r2SCAN run on SnCaTeO6 (space group P312, No. 149), +3% strain along [1-100], no Poisson relaxation finished: average electron effective mass = 0.41 m₀
AM05 run on Mg4RbSb3 (space group P4/mmm, No. 123) finished: elastic stiffness coefficient c13 = 8.30 GPa, elastic stiffness coefficient c33 = 30.08 GPa, elastic stiffness coefficient c44 = 5.42 GPa, polycrystalline Poisson's ratio ν (Hill average) = 0.270, v_L (polycrystal) = 3.149 km s⁻¹, S-wave velocity of the polycrystalline material = 1.768 km s⁻¹
r2SCAN run on Yb2Sc2O (space group P4/mmm), at 8 GPa finished: electronic DOS in a window of about ±0.2 eV centered on the Fermi energy = 1.135 states/eV per atom
r2SCAN run on CoPt2NiSc4 (space group R-3m, No. 166) finished: electronic DOS in a window of about ±0.2 eV centered on the Fermi energy = 0.614 states/eV per atom
PET-OMat-S (machine-learned potential) run on RhSmP (space group I41md, No. 109) finished: elastic stiffness coefficient c44 = 36.22 GPa, polycrystalline Poisson's ratio ν (Hill average) = 0.376, v_L (polycrystal) = 4.638 km s⁻¹, S-wave velocity of the polycrystalline material = 2.067 km s⁻¹, Debye temperature (elastic) = 257.9 K
MACE-MPA-0 (machine-learned potential) run on Ca2Ni6Cu3Ag (space group Imm2), -1.5% uniaxial strain along [001] finished: volume = 14.8 Å³/atom
HSE06 run on Cd2Mg2CsAs3 (space group Pmmm, No. 47) finished: volume = 27.7 Å³/atom
r2SCAN run on AgFr2Br6 (space group Fm-3m, No. 225) finished: volume = 35.1 Å³/atom
r2SCAN run on Ru2O3 (space group C2/m) finished: volumetric mass density = 7.721 g/cm3, average nearest-neighbor distance = 1.971 angstrom, lattice parameter a = 10.40 angstrom, lattice parameter b = 3.118 angstrom, cell length c = 6.805 angstrom, conventional unit cell angle β = 102.8 degrees
HSE06 run on NiW3Ti2 (space group C2, No. 5), P = 8 GPa finished: theoretical energy band gap = 0.00 eV
HSE06 run on ZnCd5S2Te4 (space group P3m1) finished: average electron effective mass = 0.13 m₀
HLE17 run on PbTiSr2O6 (space group R-3, No. 148) finished: average electron effective mass = 0.49 m₀